Crystal, Symmetry, Case, Functional, Remark, Result
Y3Sc3Al2N8, R3m, +0.75% uniaxial strain along [1-100], HSE06, -, mean atomic volume 11.8 Å³ per atom
Ir3 O8 Ru1, No. 71, -, r2SCAN, -, calculated E_g 0.00 eV
Al1 Cr1, No. 141, -, PBEsol, -, calculated E_g 0.00 eV
SnPtS2Te2, Imm2, -, r2SCAN, -, E_form -0.33 eV/atom
Se4 V5, No. 87, at 12 GPa, PBEsol, -, calculated E_g 0.00 eV
NbAu6Ag, C2/m, -, optPBE-vdW, -, E_form -0.05 eV/atom
Cs3 F1 S1, No. 221, -, r2SCAN, -, calculated smallest direct gap 2.635 eV
ZrCu4Cd, F-43m, -, PBEsol, -, mean atomic volume 14.0 Å³ per atom
C4 F6, No. 166, -, PET-MAD-S 1.6+D3(BJ) (machine-learned potential), -, mean atomic volume 13.2 Å³ per atom
MgMo5S8, F-43m, on the lattice of MgMo5Se8, PBEsol, -, incompressibility 59 GPa
Co1 Mn1 Zn2, No. 139, at 3 GPa, vdW-DF, -, density of states within about 0.2 eV of the Fermi energy 0.496 states/eV per atom; average Fermi velocity 4.366 10⁵ m/s; spin polarization around the Fermi energy -38.91 %; maximum site-projected spin moment 3.340 μB
Hf1 O5 W1, No. 6, -, r2SCAN, doubtful, directional harmonic mean hole mass ⟨1/m_h*⟩⁻¹ 2.551 mₑ
Ba4C2N4Br2ICl, P1, -, HSE06+BSE, -, binding energy of the first direct exciton 1.270 eV; energy of the first bright exciton 4.180 eV; n at 589 nm including e–h interaction 1.943
Ag1 B1 C4 N3 P1, No. 160, -, vdW-DF3-opt1, -, average electron effective mass 3.32 mₑ
Hg2 Mg1 S3, No. 9, -, HSE06, -, median of the energy distribution of optical transitions 6.415 eV
Ba1 P10 Si7, No. 1, -, SCAN, -, directional harmonic mean hole mass ⟨1/m_h*⟩⁻¹ 1.233 mₑ
Nb1 W1, No. 129, -, LDA, doubtful: it includes the strain energy of another functional's geometry, total-energy difference E − E(ordered Fd-3m) 22.33 meV per atom
Ge1 O4 Sn1, No. 82, -, PBEsol, -, calculated E_g 2.80 eV
C20H20S2, No. 2, at 2 GPa, r2SCAN+D4, -, calculated E_g 2.77 eV
C2H6O6, No. 14, -, HSE06+D3, -, calculated E_g 5.47 eV
Si7Ge2Sn5, R3m, at 4 GPa, HSE06, -, calculated E_g 0.54 eV
K1 Sb1 Sr1, No. 194, -, HSE12, doubtful, average electron effective mass 0.18 mₑ
Br2 Cu1 Fe1 I2, No. 5, -, PBEsol, -, E_form -0.45 eV/atom
Cd1 Cu2 S1 Si1 Te3, No. 7, -, r2SCAN, -, E_form -0.31 eV/atom